DFT results

Compound  Symmetry  System  Functional  Remark  Surface energy [J m⁻²]
rhombohedral SmOF  -  (0001)-oriented surface  DFT (r2SCAN)  -  0.52
normal spinel Ga2MgO4  -  (100)-oriented surface  DFT (r2SCAN)  may be polar  2.09
Rh5Ge3  Pbam  (121)-oriented surface  DFT (r2SCAN)  -  1.69
CoB  Pnma  (211)-oriented surface, no spin  DFT (r2SCAN)  -  2.78
Be8Sn7GeAs16  I-4  (105) surface  DFT (r2SCAN)  -  0.90
BiPd  P63/mmc  (11-20)-oriented surface  r²SCAN+rVV10  -  0.97
Ni3B  Pnma  (201)-oriented surface, no spin  r²SCAN+rVV10  -  2.93
FeGe  C2/m  (20-1) surface  DFT (r2SCAN)  -  1.16
RuMn3  Cmcm  (010)-oriented surface  DFT (r2SCAN)  -  1.90
Ga4Ni2Lu3  Pnma  (100)-oriented surface, no spin  DFT (r2SCAN)  -  1.46
AlSc2Si2  P4/mbm  (211)-oriented surface  DFT (r2SCAN)  -  1.38
Zn7CdTe8O32  C2  (021)-oriented surface  DFT (r2SCAN)  -  0.79
InAu2Mg7  I4/mmm  (105)-oriented surface  DFT (r2SCAN)  -  0.85
MoNb  Fd-3m  (211)-oriented surface  DFT (r2SCAN)  -  2.93
Cu2MgSnTe4  I-42m  (112) surface  r²SCAN+rVV10  may be polar  0.49
BiCa2K3O6  C2/m  (10-1)-oriented surface  DFT (r2SCAN)  -  0.59
Ag3SnTe4  I-42m  (100) surface  DFT (r2SCAN)  perhaps lowered by a distortion  0.28
NaVO2  R-3m  (10-17) surface  DFT (r2SCAN)  -  1.11
Ga3Mo(NO2)4(NO3)16  P1  (011) surface  r²SCAN+rVV10  -  0.17
C3S2  Cmce  (113)-oriented surface  r²SCAN+rVV10  -  0.13
Ir2Si  Pnma  (001) surface  DFT-LDA  -  2.46
InAuGd  P-62m  (20-21)-oriented surface  DFT (r2SCAN)  -  1.13
Nb3Sb  Pm-3n  (310) surface  DFT (r2SCAN)  -  2.18
La3Si  Pnma  (111) surface  DFT (PBEsol)  -  0.93